{"formula": "F-covered Pd(111) at a coverage of 11.4 F atoms/nm², starting from the clean surface", "case": "reaction 1/2 F2(g) → F(surface), in-plane supercell area: 0.79 nm2", "xc": "RPBE//r2SCAN+rVV10", "remark": "r2SCAN+rVV10 missed its lab check; a rebuilt layer, which a real surface needn't reach; its electronic state is in doubt; r2SCAN+rVV10's magnetism here may be an artefact", "mean reaction energy between zero coverage and this coverage [eV]": -1.67, "mean ΔE_rxn from 7.6 nm⁻² up to this coverage [eV]": -1.50}
{"formula": "Br-covered Rh(111) at a coverage of 4.0 Br atoms/nm², starting from the clean surface", "case": "reaction 1/2 Br2(g) → Br(surface), in-plane supercell area: 0.75 nm2", "xc": "RPBE//r2SCAN+rVV10", "remark": "r2SCAN+rVV10 missed its lab check; r2SCAN+rVV10's magnetism here may be an artefact", "mean reaction energy between zero coverage and this coverage [eV]": -1.55, "mean ΔE_rxn from 1.3 nm⁻² up to this coverage [eV]": -1.53}
{"formula": "N-covered Ru(10-10) at a coverage of 2.2 N atoms/nm², starting from the clean surface", "case": "reaction NH3(g) → N(surface) + 3/2 H2(g), in-plane supercell area: 0.92 nm2", "xc": "r2SCAN+rVV10", "remark": "this method missed its lab check; r2SCAN+rVV10's magnetism here may be an artefact", "mean reaction energy between zero coverage and this coverage [eV]": 0.20}
{"formula": "Ge(111) whose top Ge atoms each carry one Cl, after 14.4 O per nm² have adsorbed", "case": "reaction H2O(g) → O(surface) + H2(g), in-plane supercell area: 1.25 nm2", "xc": "RPBE//r2SCAN+rVV10", "remark": "r2SCAN+rVV10 missed its lab check on metals; a rebuilt layer, which a real surface needn't reach", "mean reaction energy between zero coverage and this coverage [eV]": 0.43}
{"formula": "O-covered Ag(100) at a coverage of 9.0 O atoms/nm², starting from the clean surface", "case": "reaction 1/2 O2(g) → O(surface), in-plane supercell area: 1.33 nm2", "xc": "r2SCAN+rVV10", "remark": "this method missed its lab check; a rebuilt layer, which a real surface needn't reach", "mean reaction energy between zero coverage and this coverage [eV]": -0.71, "mean ΔE_rxn from 6.0 nm⁻² up to this coverage [eV]": -0.43}
{"formula": "initially bare GaN(10-10), after adsorbing 1.0 HBr per nm²", "case": "reaction HBr(g) → HBr(surface, split or whole), 0.99 nm² cell", "xc": "HSE06//r2SCAN+rVV10", "remark": "not checked against measurements", "mean reaction energy between zero coverage and this coverage [eV]": -3.06}
{"formula": "initially adsorbate-free β-Si3N4(0001) surface in a rearranged configuration, carrying adsorbed Cl at 5.3/nm²", "case": "reaction Cl(g) → Cl(surface), in-plane supercell area: 1.50 nm2", "xc": "r2SCAN+rVV10", "remark": "not checked against measurements; a rebuilt layer, which a real surface needn't reach; its edge-sharing tetrahedra may be unusually reactive", "mean reaction energy between zero coverage and this coverage [eV]": -3.74}
{"formula": "initially bare bixbyite Y2O3(111), after replacing 1.5 O per nm² by 2 Br each", "case": "reaction O(surface) + 2 HBr(g) → 2 Br(surface) + H2O(g), 1.94 nm² cell", "xc": "RPA@PBEsol//r2SCAN+rVV10", "remark": "not checked against measurements", "mean reaction energy between zero coverage and this coverage [eV]": -3.71}
{"formula": "F-covered Ir(100) at a coverage of 3.4 F atoms/nm², starting from the clean surface", "case": "reaction 1/2 F2(g) → F(surface), in-plane supercell area: 1.18 nm2", "xc": "RPBE//r2SCAN+rVV10", "remark": "r2SCAN+rVV10 missed its lab check", "mean reaction energy between zero coverage and this coverage [eV]": -2.38, "mean ΔE_rxn from 0.9 nm⁻² up to this coverage [eV]": -2.39}
{"formula": "restructured amorphous SiO2 surface bearing free OH groups following uptake of 5.5 HCl per nm²", "case": "reaction HCl(g) → HCl(surface, split or whole), in-plane supercell area: 1.45 nm2", "xc": "RPBE//r2SCAN+rVV10", "remark": "not checked against measurements; a rebuilt layer, which a real surface needn't reach; its edge-sharing tetrahedra may be unusually reactive; one patch of a glass that a learned potential made", "mean reaction energy between zero coverage and this coverage [eV]": -0.50, "mean ΔE_rxn from 4.1 nm⁻² up to this coverage [eV]": -0.18}
{"formula": "clean monoclinic WO3(001) surface after O-to-S exchange at 5.5 sites per nm²", "case": "reaction O(surface) + 1/2 S2(g) → S(surface) + 1/2 O2(g), in-plane supercell area: 1.08 nm2", "xc": "RPBE//r2SCAN+rVV10", "remark": "not checked against measurements", "mean reaction energy between zero coverage and this coverage [eV]": 2.02}
{"formula": "(100) surface of Si0.5Ge0.5, reconstructed p(2×2) with buckled dimers and initially bare, after adsorbing 6.5 O per square nanometre", "case": "reaction 1/2 O2(g) → O(surface), in-plane supercell area: 1.23 nm2", "xc": "HSE06//r2SCAN+rVV10", "remark": "r2SCAN+rVV10 missed its lab check on metals; a rebuilt layer, which a real surface needn't reach; one random arrangement of the alloy", "mean reaction energy between zero coverage and this coverage [eV]": -4.01, "mean ΔE_rxn from 3.3 nm⁻² up to this coverage [eV]": -4.20}
{"formula": "fluorinated m-HfO2 (001) surface, bridging F density 7.6 nm⁻², following replacement of 2.8 O nm⁻² at 2 F per O", "case": "reaction O(surface) + F2(g) → 2 F(surface) + 1/2 O2(g), in-plane supercell area: 1.05 nm2", "xc": "HSE06//r2SCAN+rVV10", "remark": "not checked against measurements; a rebuilt layer, which a real surface needn't reach; the starting surface has a lower form", "mean reaction energy between zero coverage and this coverage [eV]": -4.81}
{"formula": "4H-SiC(000-1)–H (one H per topmost C) after I substitution at 12.2 sites per nm²", "case": "reaction H(surface) + HI(g) → I(surface) + H2(g), in-plane supercell area: 0.98 nm2", "xc": "HSE06//r2SCAN+rVV10", "remark": "r2SCAN+rVV10 missed its lab check on metals; a rebuilt layer, which a real surface needn't reach; on the hexagonally stacked one of this polytype's two terraces", "mean reaction energy between zero coverage and this coverage [eV]": 2.06, "mean ΔE_rxn from 9.2 nm⁻² up to this coverage [eV]": 2.09}
{"formula": "O-substituted ZrN(100) (1.2 N per nm² replaced, starting from the bare surface)", "case": "reaction N(surface) + H2O(g) + 1/2 H2(g) → O(surface) + NH3(g), in-plane supercell area: 0.84 nm2", "xc": "r2SCAN+rVV10", "remark": "not checked against measurements", "mean reaction energy between zero coverage and this coverage [eV]": -0.38}
{"formula": "m-ZrO2(-111), clean before modification, with 6.8 O nm⁻² converted to 2 Br each", "case": "reaction O(surface) + 2 HBr(g) → 2 Br(surface) + H2O(g), in-plane supercell area: 1.33 nm2", "xc": "r2SCAN+rVV10", "remark": "not checked against measurements; a rebuilt layer, which a real surface needn't reach", "mean ΔE_rxn from 5.3 nm⁻² up to this coverage [eV]": 0.11}
{"formula": "Br-covered Al(100) at a coverage of 12.6 Br atoms/nm², starting from the clean surface", "case": "reaction HBr(g) → Br(surface) + 1/2 H2(g), in-plane supercell area: 1.27 nm2", "xc": "r2SCAN+rVV10", "remark": "this method missed its lab check; a rebuilt layer, which a real surface needn't reach", "mean reaction energy between zero coverage and this coverage [eV]": -1.42}
{"formula": "clean TiN(100) surface after uptake of 1.4 S atoms/nm²", "case": "reaction 1/2 S2(g) → S(surface), in-plane supercell area: 0.71 nm2", "xc": "rev-vdW-DF2//r2SCAN+rVV10", "remark": "not checked against measurements; a rebuilt layer, which a real surface needn't reach", "mean reaction energy between zero coverage and this coverage [eV]": -1.50}
{"formula": "initially bare α-MoO3(010) with 0.8 × 10¹⁴ O atoms/cm² each replaced by 2 Cl", "case": "reaction O(surface) + 2 HCl(g) → 2 Cl(surface) + H2O(g), in-plane supercell area: 1.29 nm2", "xc": "HSE06//r2SCAN+rVV10", "remark": "not checked against measurements; a rebuilt layer, which a real surface needn't reach; the slab may be too thin", "mean reaction energy between zero coverage and this coverage [eV]": 0.92}
{"formula": "initially bare Nb(110), after adsorbing 1.1 O per nm²", "case": "reaction O(g) → O(surface), 0.92 nm² cell", "xc": "rev-vdW-DF2//r2SCAN+rVV10", "remark": "r2SCAN+rVV10 missed its lab check", "mean reaction energy between zero coverage and this coverage [eV]": -7.96}
{"formula": "clean InP(110) surface after uptake of 12.2 I atoms/nm²", "case": "reaction HI(g) → I(surface) + 1/2 H2(g), in-plane supercell area: 1.47 nm2", "xc": "RPBE//r2SCAN+rVV10", "remark": "r2SCAN+rVV10 missed its lab check on metals; a lower structure may exist; a rebuilt layer, which a real surface needn't reach", "mean reaction energy between zero coverage and this coverage [eV]": -0.40}
{"formula": "F-terminated Si(111) (one F per top Si atom) with 6.9 F per nm² additionally adsorbed", "case": "reaction HF(g) → F(surface) + 1/2 H2(g), in-plane supercell area: 1.15 nm2", "xc": "HSE06//r2SCAN+rVV10", "remark": "r2SCAN+rVV10 missed its lab check on metals; a rebuilt layer, which a real surface needn't reach", "mean reaction energy between zero coverage and this coverage [eV]": -0.87}
{"formula": "initially bare rutile GeO2(110), after adsorbing 1.9 HBr per nm²", "case": "reaction HBr(g) → HBr(surface, split or whole), 1.07 nm² cell", "xc": "r2SCAN+rVV10", "remark": "not checked against measurements; sensitive to the slab's thickness", "mean reaction energy between zero coverage and this coverage [eV]": -1.92, "mean ΔE_rxn from 0.9 nm⁻² up to this coverage [eV]": -1.92}
{"formula": "N-covered W(110) at a coverage of 1.2 N atoms/nm², starting from the clean surface", "case": "reaction 1/2 N2(g) → N(surface), in-plane supercell area: 0.85 nm2", "xc": "rev-vdW-DF2//r2SCAN+rVV10", "remark": "r2SCAN+rVV10 missed its lab check", "mean reaction energy between zero coverage and this coverage [eV]": -1.95}
{"formula": "AlN(0001) with 2.0 × 10¹⁴ HCl/cm² adsorbed on an initial termination of 75% Al–NH2 and 25% Al–NH3", "case": "reaction HCl(g) → HCl(surface, split or whole), in-plane supercell area: 1.00 nm2", "xc": "RPBE//r2SCAN+rVV10", "remark": "not checked against measurements; a rebuilt layer, which a real surface needn't reach; the polar slab has an unscreened field", "mean reaction energy between zero coverage and this coverage [eV]": -1.20, "mean ΔE_rxn from 1.0 nm⁻² up to this coverage [eV]": -1.13}
{"formula": "S-substituted MgO(100) (8.5 O per nm² replaced, starting from the bare surface)", "case": "reaction O(surface) + H2S(g) → S(surface) + H2O(g), in-plane supercell area: 1.41 nm2", "xc": "RPBE//r2SCAN+rVV10", "remark": "not checked against measurements; a rebuilt layer, which a real surface needn't reach", "mean reaction energy between zero coverage and this coverage [eV]": 0.65, "mean ΔE_rxn from 5.7 nm⁻² up to this coverage [eV]": 0.69}
{"formula": "O-covered Ta(110) at a coverage of 6.5 O atoms/nm², starting from the clean surface", "case": "reaction 1/2 O2(g) → O(surface), in-plane supercell area: 0.92 nm2", "xc": "r2SCAN+rVV10", "remark": "this method missed its lab check", "mean reaction energy between zero coverage and this coverage [eV]": -5.32, "mean ΔE_rxn from 4.3 nm⁻² up to this coverage [eV]": -5.15}
{"formula": "SrO-terminated tetragonal SrTiO3 (001), originally clean, after adsorbing 5.0 HF per square nanometre", "case": "reaction HF(g) → HF(surface, split or whole), in-plane supercell area: 1.21 nm2", "xc": "r2SCAN+rVV10", "remark": "not checked against measurements; a rebuilt layer, which a real surface needn't reach", "mean reaction energy between zero coverage and this coverage [eV]": -2.02, "mean ΔE_rxn from 2.5 nm⁻² up to this coverage [eV]": -1.81}
{"formula": "restructured clean β-Ga2O3(010) after a surface uptake of 10.2 HCl nm⁻²", "case": "reaction HCl(g) → HCl(surface, split or whole), in-plane supercell area: 1.37 nm2", "xc": "rev-vdW-DF2//r2SCAN+rVV10", "remark": "not checked against measurements; a rebuilt layer, which a real surface needn't reach", "mean reaction energy between zero coverage and this coverage [eV]": -1.42, "mean ΔE_rxn from 7.3 nm⁻² up to this coverage [eV]": -0.72}
{"formula": "hexagonal La2O3(0001), clean at the outset, after O→F exchange of 1.7 O per nm² with 2 F per O removed", "case": "reaction O(surface) + 2 HF(g) → 2 F(surface) + H2O(g), in-plane supercell area: 1.20 nm2", "xc": "HSE06//r2SCAN+rVV10", "remark": "not checked against measurements", "mean reaction energy between zero coverage and this coverage [eV]": -2.50, "mean ΔE_rxn from 0.8 nm⁻² up to this coverage [eV]": -2.70}
{"formula": "initially bare Au(100), after adsorbing 3.0 S per nm²", "case": "reaction S(g) → S(surface), 1.34 nm² cell", "xc": "r2SCAN+rVV10", "remark": "this method missed its lab check", "mean reaction energy between zero coverage and this coverage [eV]": -3.96}
{"formula": "clean In0.5Ga0.5As(110) surface after uptake of 8.2 Cl atoms/nm²", "case": "reaction Cl(g) → Cl(surface), in-plane supercell area: 1.46 nm2", "xc": "RPBE//r2SCAN+rVV10", "remark": "r2SCAN+rVV10 missed its lab check on metals; a rebuilt layer, which a real surface needn't reach; the alloy is an ordered stand-in", "mean reaction energy between zero coverage and this coverage [eV]": -2.66}